DFT results

r2SCAN predicts that Ag₄Cl₃Br (space group Pm-3m) has a highest zone-centre vibration of the computed cell of 169.6 cm⁻¹.

HSE06 predicts that Sn₃GeS₈ (space group P1) has a highest zone-centre vibration of the computed cell of 424.6 cm⁻¹ and an energy of mixing from SnS2 and GeS2 in the P21 structure of -5.715 meV/atom.

r2SCAN+D3(BJ)-ATM predicts that Ba₈P₄SO (space group C2/m) has a highest zone-centre vibration of the computed cell of 352.9 cm⁻¹.

r2SCAN gives HfSn3O8 (space group P2) a highest zone-centre vibration of the computed cell of 753.0 cm⁻¹ and an energy of mixing from SnO2 and HfO2 in the Pbcn structure of 9.752 meV/atom.

HSE06 gives Ca₃SrNb₂O₉ (space group P-3m1) a highest zone-centre vibration of the computed cell of 904.1 cm⁻¹.

r2SCAN predicts that K₂Na₂Mg₃ZnP₄ (space group Fmm2) has a highest zone-centre vibration of the computed cell of 358.5 cm⁻¹ and an energy of mixing from KNaMg2P2 and KNaZn2P2 in the P4mm structure of 0.761 meV/atom.

LDA predicts that MgWO4 (space group I41/a) has a highest zone-centre vibration of the computed cell of 893.6 cm⁻¹.

SevenNet-l3i5 (machine-learned potential) predicts that stannite Ag₂CoSnS₄ (-0.8% biaxial strain in the (100) plane) has a highest zone-centre vibration of the computed cell of 283.6 cm⁻¹, an energy relative to the unstrained cell of 0.372 meV/atom and a mean in-plane stress, positive in tension of -0.318 GPa.

rVV10 gives ZrTiSn2S2Se6 (space group Cm) a highest zone-centre vibration of the computed cell of 291.2 cm⁻¹.

r2SCAN predicts that ZnGeO₃ (space group C2/c) has a highest zone-centre vibration of the computed cell of 827.8 cm⁻¹.

r2SCAN predicts that LaTaO4 (space group I41/amd) has a highest zone-centre vibration of the computed cell of 900.9 cm⁻¹.

HSE06 predicts that Ba₈Sb₃P (space group Amm2) has a highest zone-centre vibration of the computed cell of 158.1 cm⁻¹.